DFT results

Within PET-MAD-S 1.6 (machine-learned potential), a neutral Ga vacancy in CaAg3Ga2 [P6/mmm] (36-atom cell, from the pure elements) is found to have an E_form of 1.01 eV.
Within PBEsol, S substituting for O (4-fold site) in hexagonal Gd2O3 [P-3m1] (1 in 18) is found to have an a-axis lattice constant of 3.772 Å, a lattice constant c of 5.858 Å, an average bond length at the dopant site (4 nearest neighbors) of 2.574 Å and a relative variation of the volume per atom of 4.243 %.
Within r2SCAN, a substitutional Hf impurity at the In site in w-InN (1 in 18) is found to have an a-axis lattice constant of 3.550 Å, a lattice constant c of 5.730 Å, an average bond length at the dopant site (4 nearest neighbors) of 2.067 Å and a relative variation of the volume per atom of 0.292 %.
Within HSE06, a substitutional Pt impurity at the Ni site in Ca2NiRh3 [R-3m, #166] (1 in 4) is found to have a DOS near EF (about ±0.4 eV) of 0.533 states/eV per atom.
Within DD-r2SCANH, a substitutional W impurity at the Hf site in ferroelectric orthorhombic HfO2 (1 in 8) (remark: doubtful) is found to have a theoretical maximum bandgap in the neighbourhood of the Fermi energy of 3.654 eV. When undoped HfO2 (monoclinic, P21/c) is measured, the band gap is 5.7 eV.
A (010)-oriented surface of Ti4W [P2_1/m, #11] (4.6 Å film) was studied in HSE06 (remark: doubtful: it includes the strain energy of another functional's geometry), where its surface energy equals 2.22 J/m².
A two-dimensional (2D) nanosheet of S2Se8Sn4Zr [Cm, #8] (1 layer) was studied in optB88-vdW, where its ionisation energy equals 6.05 eV.
Within r2SCAN, a substitutional In impurity at the Mg site (next to 4 Au, 4 Ir and 6 Mg) in Au2IrMg3 [P4/mmm, #123] (1 in 12) (remark: doubtful: the k-mesh, or the interpolation on it, may be too coarse) is found to have a DOS near EF (about ±0.4 eV) of 0.258 states/eV per atom.